DFT results

| compound | space group | system | theory | remark | result |
|---|---|---|---|---|---|
| 4H-SiC | P63mc | Pd on C's site, 4H polytype, hexagonal (h) C site, neutral, 1e20 defects/cm³, averaged over directions | r²SCAN + T-matrix and Boltzmann transport | this method missed its lab check | lattice thermal conductivity reduction at 300 K 68 %; defect-induced thermal resistivity at 300 K 5.0 m K/kW |
| fluorinated wurtzite ZnO(0001), with 5.6 bridging F per nm² | - | recoil ejection of ZnF from the surface, Zn at z_top − 1.10 Å (z_top = highest atom), ZnF kicked as one unit along the outward normal with its shared ligands, bonded to the surface via 3 Zn-O, 1 Zn-F and 2 F-Zn, A = 1.08 nm², T = 0 K, 6.233 eV recoil, single trajectory, fragment = kicked atoms + ligands that went with them − any that came off | r²SCAN molecular dynamics | may be off, as the trajectory didn't conserve energy well | largest surface-ward force on the departing fragment 3.71 eV/Å; upward displacement of the departing fragment at the peak retarding force 0.72 angstrom |
| Ir_2 cluster on the hydroxylated (-111) surface of monoclinic HfO2 with 2.3 nm⁻² terminal OH and 2.3 nm⁻² bridging OH | - | most stable structure found, including reactions with the surface | r²SCAN+rVV10 | it reacts with the surface, and a lower structure may well be missing | nearest-neighbor distance to a surface H atom 1.62 angstrom; cluster charge by Bader (QTAIM) partitioning 0.51 e; net Hirshfeld spin moment of the cluster 1.6 μB; metal–support adhesion energy of the whole cluster, with the free cluster held in its adsorbed shape (positive if bound) 5.41 eV |
| N2O on rhodium(111) with a Me-amd precoverage of 2.5 per nm² | - | 1.57 nm² cell, Me-amd: N,N'-dimethylacetamidinate | rev-vdW-DF2 | this method missed its lab check on clean surfaces | adsorption energy E_ads (negative = bound) -0.89 eV |
| corundum (aluminum oxide) | - | calcium–hafnium complex (Ca_Al–Hf_Al), charge -1, spin 1/2, about C3 symmetry, nucleus: Ca with 6 O at 2.09 to 2.29 Å, part of the defect, 2.83 Å from the atom with the most spin | HSE06 | the isotropic part lacks core polarization | ⁴³Ca hyperfine tensor eigenvalue of smallest absolute value -3.38 MHz; Ca-43 hyperfine principal value with the intermediate modulus -3.38 MHz; Ca-43 hyperfine principal value with the largest modulus -5.49 MHz |
| TaN | P-62m | dissolved Ag, rich limits set by the pure elements or spontaneous vacancies, ignoring other compounds | r2SCAN | this method missed its lab check; may not be converged with the cell's size; this route is in doubt | Q (V_Ta mechanism, equilibrium, Ta-rich, from the most stable site) 6.88 eV; Q (V_Ta mechanism, equilibrium, N-rich, from the most stable site) 4.18 eV |
| (101)-oriented alpha-cristobalite SiO2 with 4.9 Q3 Si-OH surface sites per nm² | - | band of the O-H stretch of OH bonded to Si (one mode per cell) at the reacting site after the step O-HfCl3* + tBuOH → O-HfCl2(OtBu)* + HCl (earlier: HfCl4 binds at O-H and loses Cl as HCl), 1.6 nm² supercell | PBEsol | such values missed their lab check in r2SCAN+rVV10; the product may have lower forms | ω_harm 3625 1/cm |
| tungstenite (tungsten disulphide) | #194 | molybdenum–hydrogen complex (Mo_W–H_i), 2H polytype, at the measured lattice, charge +1, Cs symmetry, local vibrational mode: the 2nd highest of 5 | r2SCAN | - | fraction of the mode's kinetic energy localized on the defect's H atom 1; tilt of the defect H atom's oscillation direction away from the c-axis 90 degrees |